Simulation summary

Q: What does rev-vdW-DF2 give for an ordered monolayer of the phosphonic acid C8H19O3P (R-PO(OH)2 → RPO3H* + ½ H2, R = octyl) on bare Ni(111) surface (3.85 molecules/nm², 1 per cell)?
A: The number of gauche bonds in the tails is 0 per cell, the mean number of bonds to the surface is 2 per molecule and the mean bond length from the molecule's O to the surface's Ni is 1.97 Å.

Task: estimate the rev-vdW-DF2 result for an ordered monolayer of the thiol C18H38S (R-SH → RS* + H*, R = octadecyl, H* on a surface anion) on bare tetragonal SrTiO3(001), SrO-ended (3.3 molecules/nm², 1 per cell).
Answer: number of gauche bonds in the tails 0 per cell, mean number of bonds to the surface 2 per molecule and mean bond length from the molecule's S to the surface's Sr 3.00 Å

Q: What does rev-vdW-DF2 give for an ordered monolayer of the carboxylic acid C12H24O2 (R-COOH → RCOO* + ½ H2, R = undecyl) on bare Ta(110) (5.21 molecules per nm², 2 per cell) (remark: a carboxylate has bent over, and binds through its carbon too)?
A: The number of gauche bonds in the tails is 0 per cell, the mean number of bonds to the surface is 8 per molecule, the mean bond length from the molecule's O to the surface's Ta is 2.25 Å and the mean bond length from the molecule's C to the surface's Ta is 2.54 Å.

Task: estimate the rev-vdW-DF2 result for an ordered monolayer of the amine C18H39N (R-NH2 → RNH2*, R = octadecyl) on clean (110) facet of RuO$_2$ (5.1 molecules/nm², 2 per cell) (remark: r2SCAN+rVV10's magnetism here may be an artefact; without spin, though the layer may be magnetic).
Answer: number of gauche bonds in the tails 0 per cell, mean number of bonds to the surface 1 per molecule and mean bond length from the molecule's N to the surface's Ru 2.27 Å

Q: What does rev-vdW-DF2 give for an ordered monolayer of the phosphonic acid C6H6F9O3P (R-PO(OH)2 → RPO3H* + ½ H2, R = 1H,1H,2H,2H-perfluorohexyl) on bare Cu(100) surface (2.25 molecules/nm², 1 per cell)?
A: The number of gauche bonds in the tails is 0 per cell, the mean number of bonds to the surface is 4 per molecule and the mean bond length from the molecule's O to the surface's Cu is 2.15 Å.

Task: estimate the rev-vdW-DF2 result for an ordered monolayer of the sulfonic acid C8H18O3S (R-SO3H → RSO3* + H*, R = octyl, H* on a surface anion) on bare α-Al2O3(1-102) (2.74 molecules per nm², 2 per cell).
Answer: number of gauche bonds in the tails 0 per cell, mean number of bonds to the surface 2 per molecule and mean bond length from the molecule's O to the surface's Al 1.90 Å